Within SevenNet-0 (machine-learned potential), Zr4Co7Ge6 (Im-3m) ((111) plane strained biaxially by +1.2%) is found to have an energy relative to the unstrained cell of 3.004 meV/atom and a mean in-plane stress, positive in tension of 2.693 GPa.
Within DFT (PBEsol), Mo2Ir (Fm-3m) is found to have a formation energy of 0.61 eV/atom.